Calculated properties

With DFT (LDA), we obtain for Zn2Sc3AlO8 in R-3m, no. 166 ((0001) biaxial strain, ε = +2%) a calculated band gap of 2.9 eV.
With DFT-r2SCAN, we obtain for IrMnSb in F-43m (on the lattice of NiMnSb) a near-Fermi-level density of states (DOS, window half-width ≈ 0.2 eV) of 0.376 states/eV per atom, an average electron speed at the Fermi level of 5.177 10⁵ m/s, a spin polarization near the Fermi level of 54.62 % and a maximum atom-resolved spin moment of 3.301 μB.
With SevenNet-l3i5 (machine-learned potential), we obtain for Au2AsPO8 in C2, no. 5 ((001) biaxial strain, ε = +1.5%) an energy difference ΔE with respect to the unstrained lattice of 0.998 meV/atom and a direction-averaged in-plane stress σip (positive for tension) of 0.668 GPa.
Calculations on WC-type vanadium nitride with PW91 yield an average electron speed at the Fermi level of 2.425 10⁵ m/s.
With AM05, we obtain for WTa3Si2Ge2 in Pm, no. 6 (remark: doubtful: it includes the strain energy of another functional's geometry) a formation energy of -0.2 eV atom⁻¹.
Calculations on NaCl-type cerium monoxide ((111) biaxial strain, ε = -1%) with DFT-PBEsol yield a frequency of the lowest Γ-point optical mode (negative values denote imaginary frequencies) of 381.8 cm⁻¹.
With DFT-PBE, we obtain for PdHfO3 in R-3 a volume per atom of 13 A^3/atom.
Calculations on InGaPAs in R3m, no. 160 ((0001) biaxial strain, ε = +2.4%) with DFT-r2SCAN yield a lattice strain Δd/d0 of the (0001) planes of -1.212 %.
With DFT-PBE, we obtain for fluorite-type cobalt disilicide in Fm-3m, no. 225 (uniaxial [111] strain of +1%) a near-Fermi-level density of states (DOS, window half-width ≈ 0.2 eV) of 0.351 states/eV per atom, an average electron speed at the Fermi level of 7.346 10⁵ m/s, an energy difference ΔE with respect to the unstrained lattice of 0.963 meV/atom and a uniaxial tensile stress (negative in compression) of 2.323 GPa.
With optB88-vdW, we obtain for Sr2HfSnO6 in Fm-3m, no. 225 (at p = 6 GPa) a calculated smallest valence-to-conduction band gap at the same k-point of 4.226 eV.
With DFT-PBEsol, we obtain for sodium chloride (NaCl) in Fm-3m, no. 225 (constrained to the NaBr lattice) an average nearest-neighbor distance ⟨dNN⟩ of 2.967 Å and a mean bond length between the Cl site and its 6 nearest neighbours of 2.967 Å.
With DFT-PBE, we obtain for InGaAs2N4 in P3m1 a frequency of the lowest Γ-point optical mode (negative values denote imaginary frequencies) of 76.78 cm⁻¹.